At the r²SCAN+rVV10 level, perovskite SrTiO3 with 2 Y for Sr and 2 Al for Ti in 8 formula units (one quasi-random cell, stress-free, space group P1, pseudocubic axes a ≤ b ≤ c) (remark: not checked against measurements; the cell is polar, so this may be a frozen ferroelectric's response; omits the quantum motion that keeps real SrTiO3 non-polar; includes local shifts around the defects) shows an ionic polarization from formal charges of 12.1 μC/cm².
According to PBEsol on r²SCAN+rVV10 geometries, anatase TiO2 with 1 In for Ti and 1 interstitial H in 8 formula units (lowest arrangement found, stress-free, space group Cm, the ideal anatase cell's axes a ≤ b) (remark: not checked against measurements) has a mean Born effective charge of O along a of -3.14 e, a mean Born effective charge of O along b of -2.82 e, a mean Born effective charge of O along c of -2.66 e, a mean Born effective charge of H along a of 0.79 e, a mean Born effective charge of H along b of 0.38 e and a mean Born effective charge of H along c of 0.37 e.
At the DFT-r2SCAN level, the lanthanum vacancy (V_La) in hexagonal lanthanum sesquioxide [No. 164] (N↑ − N↓ equivalent to 0 μB at q = -1 and 1 μB at q = -2, higher-lying local minimum at q = -2) (remark: one charge is never the lowest (negative U); one vibration describes it poorly; such values missed their lab check) shows an effective phonon energy (charge -1, along the -1/-2 configuration coordinate) of 58 meV, a Huang Rhys factor (charge -2, from the geometry of charge -1) of 150 and an effective phonon energy (charge -2, along the -1/-2 configuration coordinate) of 21 meV.
According to r²SCAN on HSE06 geometries, a germanium–silicon defect pair (Ge_Si–Si_i) in elemental silicon (charge -1, spin 1/2, about Cs symmetry, nucleus: Si with 4 Si at 2.36 to 2.37 Å, 2.94 Å from the atom with the most spin, mean of 2 alike) (remark: probably depends on the cell's size; sensitive to the k-mesh) has a net spin on the atom (in its Voronoi cell) of 0.030 electrons.
At the RPBE on r²SCAN+rVV10 geometries level, a short-circuited TiN(111)/Hf0.5Zr0.5O2(001)/TiN(111) capacitor with a polar Pca2_1 film and Ti-terminated electrodes (8 cation planes thick, ordered alloy, rock-salt TiN strained to fit the film, abrupt single-domain model, polarization counted from cubic fluorite, with 1 O removed for each outermost cation at its top interface, polarized away from the top interface) (remark: the same calculation in HSE06 missed its lab check; the film became distorted at an interface) shows an electron barrier (interface that the polarization points away from) of 0.95 eV, an electron barrier (interface that the polarization points toward) of 0.45 eV, a hole barrier (interface that the polarization points away from) of 3.17 eV and a hole barrier (interface that the polarization points toward) of 3.67 eV.
According to optB88-vdW//rev-vdW-DF2, the reaction WOF4* + Zn* → WOF3* + ZnF* on W(110) (remark: this method puts whole depositions too far uphill) has a reaction energy (each species adsorbed separately) of -0.51 eV.
At the r²SCAN+rVV10 level, a slab model of the orthorhombic Pca21 HfO2 (011) surface (free-standing, 8 cation layers) (clean slab at -3% equibiaxial strain, polar axis along [001]) (remark: not checked against measurements; includes the effect of the field from its faces' net charge; it may have no barrier to the lower form; only metastable) shows an excess energy per surface area (mean of both faces, relative to the equally strained crystal) of 2.502 J/m², an energy relative to the bulk monoclinic (P21/c) phase without strain of 807.4 meV per cation and an energy above the lowest structure found for this film of 226 meV per cation.
At the ωB97M-V//ωB97X-D3(BJ) level, the dissociation of gaseous AsO2(OH)⁺ into AsO(OH) and O⁺ (remark: not checked against measurements) shows a dissociation energy at 0 K of 4.99 eV.
According to DFT-r2SCAN, a Ga atom (neighbours O at 1.82, 1.84 and 1.88 Å; nearest metal Zn at 3.00 Å; 1.6 Å from the defect) with the most spin in its sphere at an O vacancy (charge +1; the missing O was bonded to 1 Ga and 2 Zn; nearest metals Ga at 1.6 Å, Zn at 2.0 Å, Zn at 2.4 Å, Ga at 2.7 Å and Ga at 2.7 Å) in InGaZnO4 quenched into the amorphous state at 270 K ps⁻¹ (remark: not checked against measurements; a learned potential made the glass; this method's Ga and In couplings were 30 to 70% too small in two measured radicals; the isotropic part lacks core polarization; this form is never the stable one in HSE06) has an isotropic ⁶⁹Ga hyperfine coupling of 1960 MHz, a principal ⁶⁹Ga hyperfine value (smallest in size) of 1893 MHz, a principal ⁶⁹Ga hyperfine value (middle in size) of 1894 MHz and a principal ⁶⁹Ga hyperfine value (largest in size) of 2094 MHz.
At the optB88-vdW//rev-vdW-DF2 level, NH2 adsorbed on CO-precovered Mo(110) with 7.1 CO per nm² (A = 1.12 nm²) (remark: the same calculation in rev-vdW-DF2 missed its lab check on clean surfaces) shows a formation energy (against NH3(g) and H2(g)) of -1.38 eV and a change in adsorption energy from the clean surface (positive if weaker) of -0.11 eV.
At the transition-state theory on r²SCAN+rVV10 level, the reaction Ru(PhEt)(Et-chd) → Ru(PhEt)* + Et-chd* (Ru(PhEt)(Et-chd) = (1-ethyl-1,4-cyclohexadiene)(ethylbenzene)ruthenium) at a full inhibitor layer of ethanol (bound by EtOH → C2H5O* + ½ H2; 5.7 per nm²), less one molecule per cell, on Ru(0001) (clean surface) (1.57 nm² supercell, gas pressure 10 Pa) (remark: not checked against measurements; a by-product's leaving isn't counted; from a constrained structure, not a true saddle; the inhibitors move aside, over an unknown barrier; the product can fall back, so it assumes a further step that takes 1 s; the top may be a constrained point on the way into the layer; with estimated vibrations) shows a log10 of the net rate per site in s⁻¹, ignoring competing reactions (150 °C) of -21.8, a log10 of the net rate per site in s⁻¹, ignoring competing reactions (250 °C) of -20.5 and a log10 of the net rate per site in s⁻¹, ignoring competing reactions (350 °C) of -19.5.
At the optB88-vdW//rev-vdW-DF2 level, scission of surface-bound Al(CH3)F2 into surface-bound AlF2 and CH3 on Rh(211) (remark: the same calculation in rev-vdW-DF2 missed its lab check) shows an activation barrier from the adsorbed reactant of 0.01 eV and an energy of the transition state relative to the gas-phase reactant of -1.85 eV.
At the HSE06 on r²SCAN geometries level, a Zn atom (bonded to 4 O; 3.64 Å from the defect) at interstitial H (charge -1; as H on metal; nearest metals In at 1.7 Å, Ga at 1.9 Å, Zn at 2.9 Å, Ga at 3.0 Å and Ga at 3.2 Å) in amorphous phase of In-Ga-Zn-O with 3:1:2 cation stoichiometry (remark: such values missed their lab check; a learned potential made the glass; usually not the lowest form at this charge) shows a quadrupole coupling C_Q of ⁶⁷Zn of 17.3 MHz.
According to RPBE//r²SCAN+rVV10, the reaction P2(g) → P2* (adsorption of a growth species) on clean β2(2×4) reconstruction of GaAs(001) (surface supercell of 2.55 nm²) (remark: not checked against measurements) has an adsorption energy (negative if bound) of -0.47 eV.
According to r²SCAN with semicore states, an O atom (bonded to 2 In, 1 Ga and 1 Zn at 1.95 to 2.26 Å) in amorphous phase of In-Ga-Zn-O with 1:1:2 cation stoichiometry (quenched, defect-free, sample ID 6) (remark: such values missed their lab check; a learned potential made the glass) has a quadrupole coupling C_Q of ¹⁷O of -2.63 MHz.
At the HSE06 ΔSCF on r²SCAN+rVV10 geometries level, a surface O atom (bonded to Si, and to Sn of the adsorbate; 0.4 Å below the adsorbate-free surface's top heavy atom) beside the adsorbed product of the step O-Sn(NMe2)3* + H → O-Sn(NMe2)2* + HNMe2 (earlier: Sn(NMe2)4 binds at O-H and loses NMe2 as HNMe2) on α-cristobalite SiO2(101) with 4.9 single silanols per nm² (coverage 0.61 per nm²) (remark: its lab check passed, but had no case like this; the product may have lower forms) shows a core-level O 1s binding energy (from the vacuum level of the adsorbate-free surface, calibrated to one measured line) of 536.30 eV and a core-level O 1s binding-energy shift (relative to the substrate's own line) of -1.66 eV.
According to DFT-HSE06, F on O's site next to a vacancy of Ga in beta-Ga2O3 [C2/m] (charge 0, spin 1, on the Ga site with 4 O at a mean 1.84 Å and the O site with 3 Ga at a mean 1.91 Å, about C1 symmetry, nucleus: O with 3 Ga at 1.87 to 2.01 Å, 3.18 Å from the atom with the most spin) has an isotropic ¹⁷O hyperfine coupling a of -27.8 MHz, an axial ¹⁷O hyperfine coupling b (A∥ = a + 2b) of -40.5 MHz, a net spin on the atom (in its Voronoi cell) of 0.500 electrons, a net s spin on the atom (in its PAW sphere) of 0.010 electrons and a net p spin on the atom (in its PAW sphere) of 0.427 electrons.
At the r²SCAN+rVV10 level, Cu(110) + 2.8 S/nm² (adsorbed on the bare surface) (cell area 0.72 nm²) (remark: from a provisional projection) shows a mean S-Cu ICOHP (added S bonded to 5 Cu) of -1.53 eV and a mean S-Cu bond order ICOBI (added S bonded to 5 Cu) of 0.22.
At the binary-encounter-Bethe (BEB) theory on Hartree-Fock orbitals with an ωB97M-V threshold level, gaseous Si2HCl5 (name: pentachlorodisilane) (remark: not checked against measurements) shows a total electron-impact ionization cross section at 100 eV of 19.3 Å², a total electron-impact ionization cross section at 200 eV of 14.9 Å², a total electron-impact ionization cross section at 500 eV of 8.50 Å² and a total electron-impact ionization cross section at 1000 eV of 5.09 Å².
At the r²SCAN-D4//ωB97X-D3(BJ) level, the gas-phase dissociative ionization e⁻ + ZrCl2(OMe) → ZrCl(OMe) + Cl⁺ + 2 e⁻ (remark: not checked against measurements; a ground state's spin is unsure) shows a thermochemical threshold energy at 0 K of 18.41 eV.
According to r²SCAN + T-matrix and Boltzmann transport, antimony incorporated on the boron sublattice (Sb_B) in boron nitride [No. 216] (defects of charge +2, ignoring scattering from mobile carriers) (remark: this method missed its lab check on dopants that give free carriers; the defect's scattering is probably a little low) has a lattice thermal conductivity at 300 K (1e17 defects/cm³) of 809 W/(m K), a lattice thermal conductivity at 300 K (1e18 defects/cm³) of 772 W/(m K), a lattice thermal conductivity at 300 K (1e19 defects/cm³) of 625 W/(m K), a lattice thermal conductivity at 300 K (1e20 defects/cm³) of 297 W/(m K) and a lattice thermal conductivity at 300 K (1e21 defects/cm³) of 76.0 W/(m K).
At the LAK on r²SCAN geometries level, an In atom (neighbours O at 2.17, 2.17, 2.23, 2.24, 2.27 and 2.62 Å; H at 2.00 Å; nearest metal In at 3.29 Å; 2.0 Å from the defect) at an O vacancy holding one H (charge +1; as H on metal; the missing O was bonded to 3 In; nearest metals In at 2.0 Å, In at 2.1 Å, In at 2.2 Å, In at 3.7 Å and In at 3.7 Å) in amorphous In-Ga oxide (In:Ga = 3:1) (remark: such values missed their lab check, which had only other elements; a learned potential made the glass) shows a quadrupole coupling C_Q of ¹¹⁵In of 120 MHz and a field-gradient asymmetry η of 0.79.
At the PBEsol + Landauer transport level, substitutional Cu on the Ru site of the Σ9(221)[1-10] symmetric tilt grain boundary in CsCl-type RuAl (1.25 at/nm² of solute) (remark: the same calculation in r2SCAN missed its lab check on pure metals' clean boundaries; may not be converged) shows a specific resistance added to the clean boundary's of 0.2 fΩ m², a specific resistance of 1.02 fΩ m², a mean electron reflection probability of 58.4 % and a Landauer conductance per area of 0.5730 ×10¹⁵ S/m².
According to transition-state theory on HSE06-D3(BJ)//r²SCAN+rVV10, the reaction [C6H6N]* + MoCl5 → Cl* + [C6H6N]MoCl4 at a full inhibitor layer of aniline (bound by aniline + OH* → C6H6N* + H2O; 3.9 per nm²), less one molecule per cell, on amorphous Ta2O5 surface bearing 4.7 OH groups per nm² (1.27 nm² supercell, gas pressure 10 Pa) (remark: not checked against measurements; an unconfirmed saddle; in the adsorbed product the ligand only bridges to the surface; one patch of a glass that a learned potential made; the adsorbed precursor is ionized, so this holds only at about one per cell; the separated products may be too high; the slab has a lower form; with estimated vibrations) has a log10 of the net rate per site in s⁻¹, ignoring competing reactions (250 °C) of 4.1, a log10 of the net rate per site in s⁻¹, ignoring competing reactions (400 °C) of 4.0 and a log10 of the net rate per site in s⁻¹, ignoring competing reactions (550 °C) of 3.5.